Computed values

formula  space group  theory  net magnetic moment [μB/atom]
monoclinic Y4C7  P2_1/c  HSE06  0.0
monoclinic MoTeSe  Pm  r2SCAN+rVV10  0.0